First-principles data

r²SCAN predicts that Sc5SiTe4 (100) (space group I4/m) (4.5 Å thick) has a density of states within about 0.2 eV of the Fermi level of 0.678 states/eV per atom.

HSE06 predicts that PdZrAs2 (101) (space group P4/nmm) (14.2 Å thick) has a density of states within about 0.2 eV of the Fermi level of 0.372 states/eV per atom.

LDA+SOC predicts that an ultrathin sheet of NbSnSe4 (space group C2/m) (2-layer slab) has a density of states within about 0.2 eV of the Fermi level of 0.461 states/eV per atom.

r²SCAN gives ScHf2NiCu2Al3 (010) (space group Amm2) (5.6 Å thick) a density of states within about 0.2 eV of the Fermi level of 0.853 states/eV per atom.